Q: What does r²SCAN give for CsRbH4N2 (No. 6) (+1.5% biaxial strain in the (001) plane)?
A: The strain energy is 0.503 meV per atom and the average in-plane stress (tensile positive) is 0.316 GPa.

Q: What does r²SCAN give for CuAgHgSnS4 (No. 82) (+1.5% biaxial strain in the (001) plane)?
A: The strain energy is 1.720 meV per atom and the average in-plane stress (tensile positive) is 0.790 GPa.

Task: estimate the PET-MAD-S 1.6 (machine-learned potential) result for Si4GeC3 (P-43m) (+0.8% biaxial strain in the (001) plane).
Answer: strain energy 1.488 meV per atom and average in-plane stress (tensile positive) 2.440 GPa

Q: What does MACE-MPA-0 (machine-learned potential) give for HgZn4Te5 (No. 160) (+1.5% uniaxial strain along [1-100])?
A: The strain energy is 1.080 meV per atom and the uniaxial normal stress (compression negative) is 0.745 GPa.

Q: What does r2SCAN+SOC give for BaSrMo2O8 (No. 6) (+0.8% biaxial strain in the (100) plane)?
A: The strain energy is 0.323 meV per atom and the average in-plane stress (tensile positive) is 0.397 GPa.

Q: What does mBEEF give for CsKBe2Br6 (Cm) (-1.5% biaxial strain in the (100) plane)?
A: The strain energy is 2.084 meV per atom and the average in-plane stress (tensile positive) is -0.592 GPa.

Task: estimate the r²SCAN result for PbCdSn2Se4 (No. 10) (+1.6% biaxial strain in the (001) plane).
Answer: strain energy 3.177 meV per atom and average in-plane stress (tensile positive) 1.175 GPa

Q: What does optB88-vdW give for Pb3Sn2S4Se (No. 160) (+1.6% biaxial strain in the (0001) plane)?
A: The strain energy is 3.201 meV per atom and the average in-plane stress (tensile positive) is 1.206 GPa.

Task: estimate the PBEsol result for NaAgYInI6 (No. 146) (+2% biaxial strain in the (0001) plane).
Answer: strain energy 1.882 meV per atom and average in-plane stress (tensile positive) 0.407 GPa

Q: What does PBEsol give for SiTe2 (No. 122) (+1.6% uniaxial strain along [001])?
A: The strain energy is 0.163 meV per atom and the uniaxial normal stress (compression negative) is 0.091 GPa.

Q: What does r2SCAN+D3(BJ)-ATM give for In2Al2PAs3 (No. 160) (+3.38% shear strain between [1-100] and [11-20])?
A: The strain energy is 3.610 meV per atom and the shear stress component is 1.388 GPa.

Task: estimate the PBEsol result for Li2O (Pnma) (+2.4% biaxial strain in the (001) plane).
Answer: strain energy 4.671 meV per atom and average in-plane stress (tensile positive) 3.913 GPa

Q: What does r²SCAN give for SrCoO6Br (No. 149) (+0.5% uniaxial strain along [0001])?
A: The strain energy is 0.129 meV per atom and the uniaxial normal stress (compression negative) is 0.655 GPa.

Q: What does GFN1-xTB (tight binding) give for 3R-WS2 (-2.4% uniaxial strain along [1-100]) (remark: doubtful: it relaxed to a cell whose proportions differ from the given one's by over 8%)?
A: The strain energy is 6.339 meV per atom and the uniaxial normal stress (compression negative) is -5.103 GPa.

Task: estimate the N12 result for ferroelectric LiNbO3 (-0.5% biaxial strain in the (11-20) plane).
Answer: strain energy 0.573 meV per atom and average in-plane stress (tensile positive) -1.222 GPa

Task: estimate the r²SCAN result for marcasite FeS2 (Pnnm) (+0.75% biaxial strain in the (001) plane).
Answer: strain energy 1.599 meV per atom and average in-plane stress (tensile positive) 2.697 GPa